DFT results

compound, case, theory, remark, "average segregation energy per solute atom, referenced to the solute's most stable site in bulk Cu (negative = bound) [eV]"
C at the asymmetric 35.4° grain boundary (1 -4 1)/(-11 -4 5) (Σ27) in fcc Cu, "lowest configuration found in the search, areal density 9.83 solute atoms/nm²", DFT-PBEsol, not checked against measurements; the solute changed the boundary's structure; a lower structure may exist, -1.44